r2SCAN+rVV10 gives the reaction ZnEt2 → ZnEt* + Et* (dissociative adsorption) on clean InAs(110) (surface supercell of 1.57 nm²) a TS distance between the Zn and As atoms that become bonded of 2.46 angstrom, a TS distance between the C and In atoms that become bonded of 2.34 angstrom, a d(Zn–C) at the TS (bond cleaved) of 2.36 angstrom and a lower bound on ν_imag at the transition state of 65 cm⁻¹.